[LDA] SrAgO2 (P4/mmm), +1.6% uniaxial strain along [001]: calculated electronic band gap = 0.0 eV
[GGA-PBEsol] PtAu5 (C2/m): D(E) averaged from about 0.2 eV below to about 0.2 eV above EF = 0.358 states/eV per atom
[HSE] BaSnHgO2Cl2 (Cm): calculated lowest direct bandgap = 3.558 eV
[HSE] LuSc3Zn2In2 (I4mm): D(E) averaged from about 0.4 eV below to about 0.4 eV above EF = 0.478 states/eV per atom, polycrystalline shear modulus in the Voigt-Reuss-Hill approximation = 42.04 GPa, VRH-averaged elastic modulus E = 105.7 GPa, ω_max(Γ) of the simulation cell = 239.2 cm^-1, enthalpy of mixing ΔH_mix from the P4/mmm end members Sc2ZnIn and Lu2ZnIn = 5.745 meV atom⁻¹, isotropic Poisson ratio (VRH) = 0.257
[HISS] TaRuPt4 (F-43m): frequency of the lowest Γ-point optical mode (negative values denote imaginary frequencies) = -55.28 cm^-1
[GGA-PBEsol] LuInB2O6 (R-3): conduction-band effective mass = 0.55 m₀
[optB88-vdW] VTaC2 (P4mm): D(E) averaged from about 0.4 eV below to about 0.4 eV above EF = 0.477 states/eV per atom
[r²SCAN] VFe4AlSn2 (R-3m): E_form = 0.2 eV/atom
[LDA] Pd2CuIn (P4/mmm): E_form = -0.4 eV/atom
[r²SCAN] Ba3AsBr3 (Pm-3m): E_form = -2.2 eV/atom
[evGW0@r2SCAN] CdCN2 (R-3m), -0.5% biaxial strain in the (0001) plane: calculated lowest direct bandgap = 4.117 eV
[HSE] Mo2AlRh (I4/mmm): calculated electronic band gap = 0.0 eV
[HSE] Hf2SnGeO8 (Cmmm): calculated lowest direct bandgap = 3.745 eV
[r²SCAN] GaPOSeS2 (P1): V/N = 22 A^3/atom
[SevenNet-0 (machine-learned potential)] CaCu2SiSe4 (I-42m) (remark: doubtful: it relaxed to a cell whose proportions differ from the given one's by over 8%): E_form = -0.7 eV/atom
[LDA] thortveitite (Sc2Si2O7) (C2/m), -2.4% biaxial strain in the (001) plane: calculated electronic band gap = 4.3 eV
[DD-r2SCANH] FrKI2 (R-3m), +3% biaxial strain in the (0001) plane: calculated lowest direct bandgap = 6.084 eV
[N12] CaMg2Pd2 (I4/mmm): V/N = 21 A^3/atom
[HSE12] VTa2N3 (R32): frequency of the lowest Γ-point optical mode (negative values denote imaginary frequencies) = 238.7 cm^-1
[GGA-PBEsol] Pb2Cd2S3Te (Cm), -0.8% uniaxial strain along [010] (remark: doubtful: this method may have relaxed the cell to another structure than the given one; without LO-TO splitting): highest phonon wavenumber at q = 0 (without LO–TO splitting) = 229 cm^-1
[optB86b-vdW] WS2 (P6_3mc): D(E) averaged from about 0.2 eV below to about 0.2 eV above EF = 0.399 states/eV per atom
[vdW-DF2] BaAg2AlS4 (I222): D(E) averaged from about 0.2 eV below to about 0.2 eV above EF = 0.432 states/eV per atom
[MS-PBEl] Ni6Zn2C (Fm-3m): V/N = 11 A^3/atom
[r²SCAN] KTl3Br4 (Pm-3m): hole effective mass (harmonic mean over directions) = 0.422 m₀, enthalpy of mixing ΔH_mix from the Fm-3m end members KBr and TlBr = -2.267 meV atom⁻¹